Calculated properties

Calculations on tetragonal Ca$_3$SrS$_4$ (space group P4/mmm) with r²SCAN+D3(BJ) yield a cell volume per atom of 23.9 Å³/atom. With HSE06, we obtain for tetragonal Ag$_2$SrO$_2$ (space group I4$_1$/amd) a cell volume per atom of 17.0 Å³/atom.